When an O atom (bonded to 1 In and 2 Zn; 3.41 Å from the defect) at interstitial H (charge -1; as H on metal; nearest metals In at 1.9 Å, In at 2.0 Å, Zn at 2.3 Å, Zn at 2.8 Å and In at 3.2 Å) in amorphous mixed oxide of indium, gallium and zinc in the atomic proportions 3:1:2 is calculated with HSE06 on r²SCAN geometries (remark: such values missed their lab check; a learned potential made the glass; usually not the lowest form at this charge), the ¹⁷O quadrupolar coupling constant C_Q is 3.46 MHz.
When an O atom (bonded to 1 In and 3 Zn at 1.98 to 2.18 Å) in amorphous mixed oxide of indium, gallium and zinc in the atomic proportions 1:3:6 (defect-free, melt-quenched sample 8) is calculated with LAK on r²SCAN geometries (remark: such values missed their lab check; a learned potential made the glass), the ¹⁷O quadrupolar coupling constant C_Q is 4.67 MHz.
We ran LAK on r²SCAN geometries on an O atom (bonded to 3 In; 3.80 Å from the defect) at an O vacancy (charge +2; the missing O was bonded to 3 In; nearest metals In at 2.3 Å, In at 2.4 Å, In at 3.3 Å, In at 3.4 Å and In at 4.0 Å) in glassy In2O3 (remark: such values missed their lab check; a learned potential made the glass; includes a lasting rearrangement of the glass) and found that its ¹⁷O quadrupolar coupling constant C_Q is 3.49 MHz.
When an O atom (bonded to 1 In, 1 Ga and 2 Zn; 3.82 Å from the defect) at interstitial H (charge +1; as a hydroxyl; nearest metals Zn at 2.2 Å, Zn at 2.6 Å, Ga at 2.7 Å, Ga at 2.8 Å and In at 2.9 Å) in amorphous mixed oxide of indium, gallium and zinc in the atomic proportions 1:2:1 is calculated with r2SCAN meta-GGA (remark: such values missed their lab check; a learned potential made the glass), the ¹⁷O quadrupolar coupling constant C_Q is 1.24 MHz and the EFG tensor asymmetry is 0.27.
We ran LAK on r²SCAN geometries on an O atom (bonded to 2 Ga and 1 Zn; 3.91 Å from the defect) at an O vacancy (charge +2; the missing O was bonded to 2 Ga and 1 Zn; nearest metals Ga at 1.9 Å, Ga at 2.0 Å, Zn at 2.0 Å, Zn at 3.2 Å and Ga at 3.3 Å) in Ga-Zn-O in the amorphous phase (Ga:Zn at. ratio 2:1) (remark: such values missed their lab check; a learned potential made the glass; includes a lasting rearrangement of the glass) and found that its ¹⁷O quadrupolar coupling constant C_Q is 5.38 MHz.
When an O atom (bonded to 2 Ga and 1 Zn; 3.74 Å from the defect) at an O vacancy holding one H (charge +1; as H on metal; the missing O was bonded to 2 Ga and 1 Zn; nearest metals Ga at 1.8 Å, Zn at 2.0 Å, Ga at 2.8 Å, Ga at 3.5 Å and Ga at 3.6 Å) in amorphous Ga-Zn oxide (Ga:Zn = 1:1) is calculated with LAK on r²SCAN geometries (remark: such values missed their lab check; a learned potential made the glass), the ¹⁷O quadrupolar coupling constant C_Q is 5.25 MHz.
When an O atom (bonded to 3 In and 1 Zn; 3.34 Å from the defect) at an O vacancy (charge 0; the missing O was bonded to 2 In and 2 Zn; nearest metals Zn at 1.6 Å, Zn at 1.8 Å, In at 1.8 Å, In at 2.5 Å and Zn at 3.7 Å) in amorphous mixed oxide of indium, gallium and zinc in the atomic proportions 3:1:1 is calculated with HSE06 on r²SCAN geometries (remark: such values missed their lab check; a learned potential made the glass; the sign means little, as η is near 1), the ¹⁷O quadrupolar coupling constant C_Q is 1.50 MHz.
We ran LAK on r²SCAN geometries on an O atom (bonded to 3 In and 1 Zn; 3.82 Å from the defect) at an O vacancy (charge 0; the missing O was bonded to 1 In and 2 Ga; nearest metals Ga at 1.1 Å, Ga at 1.7 Å, In at 2.6 Å, In at 3.0 Å and Zn at 3.3 Å) in amorphous In-Ga-Zn oxide (In:Ga:Zn = 2:1:1) (remark: such values missed their lab check; a learned potential made the glass; the sign means little, as η is near 1) and found that its ¹⁷O quadrupolar coupling constant C_Q is 2.24 MHz.